| crystal | case | functional | remark | result |
|---|---|---|---|---|
| NH on H-precovered Ru(0001) at one monolayer, H in fcc hollows | non-dissociative adsorption, θ = 0.99 nm⁻² | vdW-DF2 | not checked against measurements; at best metastable, as a reacted form is lower in r2SCAN+rVV10; a bond of the surface opens | adsorption energy (negative if bound) -3.39 eV |
| Cl adatom on the Mo(110) surface with an initial Si areal density of 14.3 nm⁻² | surface cell area 1.12 nm² | optB88-vdW//rev-vdW-DF2 | the same calculation in rev-vdW-DF2 missed its lab check on clean surfaces | adsorption energy E_ads (negative = bound) -3.30 eV; change in adsorption energy relative to the clean surface (positive = weaker binding) 1.07 eV |
| α-quartz SiO2(0001) (9.7 geminal silanols per nm²) with adsorbed GeH4 | non-dissociative adsorption, θ = 0.70 nm⁻² | ωB97M-V//r2SCAN+rVV10 | the same calculation in r2SCAN+rVV10 missed its lab check | adsorption energy (negative if bound) -0.23 eV |
| NH3 on AlN(10-10) (F on every top Al, H on every top N, one each) | non-dissociative adsorption, θ = 1.08 nm⁻² | rev-vdW-DF2//r2SCAN+rVV10 | not checked against measurements | adsorption energy (negative if bound) -0.61 eV |
| clean GaAs(110) with adsorbed H2S | non-dissociative adsorption, θ = 0.74 nm⁻² | HSE06-D3//r2SCAN+rVV10 | the same calculation in r2SCAN+rVV10 missed its lab check | adsorption energy (negative if bound) -0.96 eV |
| EtOH adsorbed on bare α-MoO3(010) | coverage 0.77 per nm², intact | r2SCAN+rVV10 | - | adsorption energy (negative if bound) -0.41 eV |
| NMe3 adsorbed on bare β-Mo2N(001) | non-dissociative adsorption, θ = 0.69 nm⁻² | r2SCAN+rVV10 | this method missed its lab check; the surface is metastable, as it has a lower form | adsorption energy (negative if bound) -1.49 eV |
| 1,2,4-triazole adsorbed on amorphous Al2O3 with 7.2 OH per nm² | non-dissociative adsorption, θ = 0.90 nm⁻² | RPBE-D3//r2SCAN+rVV10 | not checked against measurements; one small patch, and a learned potential made the glass; the surface is metastable, as it has a lower form | adsorption energy (negative if bound) -1.36 eV |
| H2O on fluorinated anatase TiO2(101), 5.2 terminal + 5.2 bridging F per nm² | non-dissociative adsorption, θ = 0.86 nm⁻² | RPA@PBEsol//r2SCAN+rVV10 | not checked against measurements | adsorption energy (negative if bound) -0.24 eV |
| CF2 adsorbed on Si(111), with one H on each top Si atom | coverage 0.87 per nm², intact | r2SCAN+rVV10 | not checked against measurements; at best metastable, as a reacted form is lower in r2SCAN+rVV10 | adsorption energy (negative if bound) -0.12 eV |
| H2 adsorbed on Al/Sc-terminated Al3Sc(111) precovered with 10.3 H per nm² | 1.16 nm² cell | optB88-vdW//rev-vdW-DF2 | the same calculation in rev-vdW-DF2 missed its lab check on clean surfaces | adsorption energy E_ads (negative = bound) -0.16 eV; change in adsorption energy relative to the clean surface (positive = weaker binding) 0.11 eV |
| Ru(EtCp)2 adsorbed on amorphous Si2N2O with 1.7 NH2, 3.4 OH and 3.4 NH per nm² | coverage 0.85 per nm², intact | r2SCAN+rVV10 | not checked against measurements; one small patch, and a learned potential made the glass; the surface is metastable, as it has a lower form | adsorption energy (negative if bound) -0.90 eV |
| O2 on an otherwise clean Ir(111) surface | non-dissociative adsorption, θ = 0.98 nm⁻² | RPBE | the same calculation in r2SCAN+rVV10 missed its lab check | adsorption energy (negative if bound) -0.80 eV |
| EtOH adsorbed on hydroxylated wurtzite ZnO(0001), with 5.6 bridging OH per nm² | non-dissociative adsorption, θ = 0.92 nm⁻² | r2SCAN+rVV10 | not checked against measurements; the slab has an unscreened polarization field; at best metastable, as a reacted form is lower in r2SCAN+rVV10; a bond of the surface opens | adsorption energy (negative if bound) -1.24 eV |
| MoOCl3* on tetragonal MoSi2(110) (Mo/Si termination) | - | optB88-vdW//rev-vdW-DF2 | the same calculation in rev-vdW-DF2 missed its lab check | adsorption energy E_ads (negative = bound) -4.57 eV; reaction energy to form it from solid molybdenum and gaseous HCl, H2O and H2 -5.33 eV |
| SiMe3(OH) adsorbed on a free monolayer of MoS2 | coverage 0.72 per nm², intact | RPBE-D3//r2SCAN+rVV10 | not checked against measurements | adsorption energy (negative if bound) -0.41 eV |
| HfCl4(ads) on β-Si3N4(0001), surface termination 6.0 OH/nm² + 6.0 NH/nm² | non-dissociative adsorption, θ = 0.67 nm⁻² | RPBE-D3//r2SCAN+rVV10 | not checked against measurements; the surface is metastable, as it has a lower form; a bond of the surface opens | adsorption energy (negative if bound) -1.12 eV |
| BuOH adsorbed on W(110), with half a layer of O in threefold hollows (2×1) | non-dissociative adsorption, θ = 0.88 nm⁻² | r2SCAN+rVV10 | not checked against measurements | adsorption energy (negative if bound) -1.20 eV |
| cyclo[CH(CH3)CH2CH2CH2CH2] surface species on rhodium (111) | - | rev-vdW-DF2 | this method missed its lab check | adsorption energy E_ads (negative = bound) -0.78 eV; reaction energy of formation from gaseous CH4 and gaseous H2 3.23 eV |
| clean NiAl(110) with adsorbed PH3 | non-dissociative adsorption, θ = 1.08 nm⁻² | r2SCAN+rVV10 | this method missed its lab check | adsorption energy (negative if bound) -1.10 eV |
| CH3NCH2 surface species on ScSi(010) with Sc and Si in the topmost layer (axis lengths c < a < b) | - | optB88-vdW//rev-vdW-DF2 | the same calculation in rev-vdW-DF2 missed its lab check; the program warned about an electronic state | adsorption energy E_ads (negative = bound) -1.81 eV; formation energy w.r.t. CH4(g) + NH3(g) + H2(g) 1.24 eV |
| NO on O-terminated TiN(111), with 1 ML O in the next-layer N sites and 1/3 of the O atoms capped by H | non-dissociative adsorption, θ = 1.08 nm⁻² | r2SCAN+rVV10 | not checked against measurements; an idealized termination; a bond of the surface opens | adsorption energy (negative if bound) -2.15 eV |
| surface-bound HBr on silicon-terminated Mo5Si3(110) | - | rev-vdW-DF2 | this method missed its lab check | adsorption energy E_ads (negative = bound) -0.31 eV |
| Si(OEt)4 adsorbed on Si0.5Ge0.5(100)-(2×1), with one Cl on each dimer atom | coverage 0.82 per nm², intact | HSE06-D3//r2SCAN+rVV10 | not checked against measurements; one random arrangement of the alloy | adsorption energy (negative if bound) -0.64 eV |